Calculations on cleavage through a sheet of Hf on Al sites in the (111) plane of Al (space group Fm-3m) (3.63 Hf per nm² or 1 per 4 primitive cells of the plane, neutral cell, cut between atomic planes 2.30 Å apart) with r²SCAN+rVV10 on r²SCAN geometries (remark: not checked against measurements) yield a change in unrelaxed cleavage energy per Hf atom with respect to the pristine crystal of 0.44 eV, an ideal cleavage strength (rigid separation, estimated at the opening where the r2SCAN stress peaks) of 15.2 GPa and a relative change in peak traction compared with the pure crystal, estimated at the r2SCAN peak opening of 8.4 %. With PBEsol on rescaled r²SCAN geometries, we obtain for cleavage along a (111) plane doped with Hf at Cu sites in cubic copper (space group Fm-3m, No. 225) (hafnium sheet concentration 4.52/nm², equivalent to 1 in every 4 primitive planar cells, neutral supercell, split at an interlayer distance of 2.06 Å) (remark: not checked against measurements) a change in unrelaxed cleavage energy per Hf atom with respect to the pristine crystal of -0.26 eV, an ideal cleavage strength (rigid separation, estimated at the opening where the r2SCAN stress peaks) of 22.1 GPa and a relative change in peak traction compared with the pure crystal, estimated at the r2SCAN peak opening of -6.6 %.